{"compound": "AlN(10-10), with one F on each top Al and one H on each top N, after replacing 1.1 N per nm² by 3 F each", "system": "0.93 nm^2 surface supercell", "method": "r²SCAN+rVV10", "remark": "a rebuilt layer, which a real surface needn't reach", "mean Bader charge of lifted surface Al bonded to 2 F from the added atoms, before modification [e]": 2.53, "post-modification mean Bader charge, lifted surface Al bonded to 2 added F [e]": 2.62}
{"compound": "initially bare monoclinic HfO2(-111), after adsorbing 3.1 HBr per nm²", "system": "1.31 nm² cell", "method": "r²SCAN+rVV10", "remark": "a rebuilt layer, which a real surface needn't reach", "avg. Bader partial charge prior to modification, surface O binding 1 added H [e]": -1.25, "mean Bader charge of surface O bonded to 1 added H, after modification [e]": -1.30, "initial mean bond distance to back-bonded Hf neighbours, intact bonds, for surface O that takes up 1 added H [Å]": 1.968, "mean O–Hf back-bond length after modification, intact back bonds of surface O bonded to 1 added H [Å]": 2.145}
{"compound": "Al(110) surface carrying 4.4 adsorbed sulfur atoms per nm², with no termination before adsorption", "system": "0.90 nm^2 surface supercell", "method": "r²SCAN+rVV10", "remark": "a rebuilt layer, which a real surface needn't reach", "avg. Bader partial charge prior to modification, surface Al binding 1 added S [e]": 0.00, "mean Bader charge of surface Al bonded to 1 added S, after modification [e]": 0.42, "mean d(Al–Al) of intact back bonds, pre-modification, surface Al receiving 1 added S [Å]": 2.807, "avg. Al-Al back bond length, modified surface, intact bonds, surface Al with 1 added S [Å]": 2.856}
{"compound": "OH-terminated a-InGaZnO4 with 5.2 HF/nm² adsorbed (rearranged structure)", "system": "1.16 nm^2 surface supercell", "method": "r²SCAN+rVV10", "remark": "a rebuilt layer, which a real surface needn't reach; one patch of a glass that a learned potential made", "avg. Bader partial charge prior to modification, surface Ga binding 1 added F [e]": 1.93, "mean Bader charge of surface Ga bonded to 1 added F, after modification [e]": 1.99, "initial mean bond distance to back-bonded O neighbours, intact bonds, for surface Ga that takes up 1 added F [Å]": 1.845, "mean Ga–O back-bond length after modification, intact back bonds of surface Ga bonded to 1 added F [Å]": 1.860}
{"compound": "Cu(111) surface carrying 13.7 adsorbed iodine atoms per nm², with no termination before adsorption", "system": "0.66 nm^2 surface supercell", "method": "r²SCAN+rVV10", "remark": "a rebuilt layer, which a real surface needn't reach; r2SCAN+rVV10's magnetism here may be an artefact", "avg. Bader partial charge prior to modification, surface Cu binding 1 added I [e]": -0.01, "mean Bader charge of surface Cu bonded to 1 added I, after modification [e]": 0.10, "mean d(Cu–Cu) of intact back bonds, pre-modification, surface Cu receiving 1 added I [Å]": 2.513, "avg. Cu-Cu back bond length, modified surface, intact bonds, surface Cu with 1 added I [Å]": 2.516}
{"compound": "OH-terminated a-SiO2 with 4.1 HF/nm² adsorbed (rearranged structure)", "system": "1.45 nm^2 surface supercell", "method": "r²SCAN+rVV10", "remark": "a rebuilt layer, which a real surface needn't reach; one patch of a glass that a learned potential made", "mean Bader charge of lifted surface O bonded to 1 H from the added atoms, before modification [e]": -1.45, "post-modification mean Bader charge, lifted surface O bonded to 1 added H [e]": -1.19}